DFT results

Within PBEsol, the (110) surface of ScV4Ru5 (P4/mmm) (4.2 Å film) is found to have a density of states within about 0.2 eV of the Fermi level of 0.937 states/eV per atom.
a Cu$_{2}$Al(10$\bar{1}$0) slab (No. 164) (3.6 Å film) was studied in LDA, where its density of states within about 0.2 eV of the Fermi level equals 0.561 states/eV per atom.